1. β-Si$_{3}$N$_{4}$ (#176), Si-site Tc, net spin 1 μB at charge -2 and 0 μB at charge -3, in a metastable form at charge -3: HISS + one-dimensional multiphonon theory with HSE06 coupling (remark: one charge is never the lowest (negative U); a lower electronic state was found; the repulsion is overstated; such values missed their lab check badly, and real capture can be far faster) σ$_{n}$(T = 300 K) for direct multiphonon capture of an electron at a defect of charge -2 3.3e-22 cm²
2. monoclinic HfO$_{2}$, complex of O-site N and an O vacancy, on the O site with 4 Hf neighbours at a mean 2.20 Å and the O site with 3 Hf neighbours at a mean 2.08 Å, net spin 0 μB at charge +1 and 1 μB at charge 0: r2SCAN + one-dimensional multiphonon theory with HSE06 coupling (remark: from an extrapolated curve; other routes probably dominate; such values missed their lab check badly, and real capture can be far faster) σ$_{n}$(T = 300 K) for direct multiphonon capture of an electron at a defect of charge +1 3.9e-15 cm²